r2SCAN predicts that Ba2VN3 in Cmce (at 600 K) has a phonon thermal conductivity in the a direction inside one 100 nm grain of 1.7 W/(m K), a κ_L ∥ b (within one 100 nm grain) of 0.73 W/(m K) and a c-axis κ_ph within one 100 nm crystallite of 1.1 W/(m K). HSE06 with spin–orbit coupling predicts that CuS₂Sc in P3m1 has an undoped Seebeck coefficient at 900 K of 73 uV/K.